First-principles data

GGA-PBEsol predicts that La₃CuO₆(110) surface (space group P2/m) (6.3 Å thin film) has an E_vac − E_VBM of 5.17 eV.